Task: estimate the r2SCAN on r2SCAN+rVV10 geometries result for an antipolar Pbca Hf0.5Zr0.5O2 (211) slab in vacuum (5 cation layers) (hkl for a 10.0 × 5.2 × 5.1 Å cell, Hf/Zr planes alternating, 4 × (O → 2 F) per face per 90 Å²) (remark: not checked against measurements).
Answer: surface energy γ (mean of both faces, relative to the crystal and free HF and H2O at 0 K) -0.24 J/m², energy with respect to the bulk monoclinic (P21/c) phase and isolated HF and H2O molecules at 0 K -27.6 meV per cation, bulk energy of the parent phase with respect to monoclinic P21/c bulk 40.9 meV per cation, reaction energy ΔEr of the pristine film with HF, releasing H2O, per O replaced by 2 F (negative if favourable) -2.182 eV and absolute vacuum-level difference between the two surfaces 0.07 eV

Task: estimate the LDA on r2SCAN+rVV10 geometries result for a free-standing HfO2 slab (parent phase: tetragonal P42/nmc, orientation: (112), cation layers: 8) (indices based on a 3.6 × 3.6 × 5.2 Å unit cell, F substituted for 3 O per 36 Å² on each face, 2 F per O removed) (remark: not checked against measurements; it may have no barrier to the lower form; only metastable).
Answer: surface energy γ (mean of both faces, relative to the crystal and free HF and H2O at 0 K) -1.04 J/m², energy with respect to the bulk monoclinic (P21/c) phase and isolated HF and H2O molecules at 0 K -180.2 meV per cation and absolute vacuum-level difference between the two surfaces 0.04 eV